We ran DFT (LDA) on the (100) facet of GaAl [Aem2] (4.6 Å thick layer) and found that its density of electronic states g(E) within roughly 0.2 eV on either side of the Fermi level is 0.481 states/eV per atom.
We ran vdW-DF-C09 on the (110) surface of NiCuZn2 [Pmmm] (6.3 Å film) and found that its density of electronic states g(E) within roughly 0.2 eV on either side of the Fermi level is 0.455 states/eV per atom.
When an atomically thin sheet of Bi₃Se₄ [R3̄m] (layer number N = 1) is calculated with PBE+D3(BJ), the density of electronic states g(E) within roughly 0.2 eV on either side of the Fermi level is 0.334 states/eV per atom.
We ran DFT-r2SCAN on the (110) facet of Ti₂ZrCN₂ [I4/mmm] (6.6 Å thick layer) and found that its density of electronic states g(E) within roughly 0.2 eV on either side of the Fermi level is 0.274 states/eV per atom.
When an atomically thin sheet of NbSSe [P3̄m1] (layer number N = 1) is calculated with DFT (LDA), the density of electronic states g(E) within roughly 0.2 eV on either side of the Fermi level is 0.910 states/eV per atom.
We ran DFT-PBE on the (110) facet of Rh (5.3 Å thick layer) and found that its density of electronic states g(E) within roughly 0.2 eV on either side of the Fermi level is 2.309 states/eV per atom.
We ran DFT-PBEsol on the (100) facet of MnFeNi [I4mm] (6.1 Å thick layer) (remark: doubtful) and found that its density of electronic states g(E) within roughly 0.2 eV on either side of the Fermi level is 1.290 states/eV per atom, its spin polarization around the Fermi energy is -24.29 % and its largest local magnetic moment (spin contribution) is 2.999 μ_B.
When FeBC [P6₃mc] is calculated with DFT-PBE, the density of electronic states g(E) within roughly 0.2 eV on either side of the Fermi level is 0.407 states/eV per atom, the spin polarization around the Fermi energy is -25.81 % and the largest local magnetic moment (spin contribution) is 2.552 μ_B.